DFT results

Crystal & System & Functional & Remark & Parent bulk phase energy with the monoclinic (P21/c) bulk set to zero [meV per cation] \\
\hline
a free-standing (100) film of 3 cation layers cut from tetragonal (P42/nmc) ZrO2 & indexed on a 3.6 × 3.6 × 5.2 Å cell, bare & PBEsol on r2SCAN+rVV10 geometries & not checked against measurements & 78.7 \\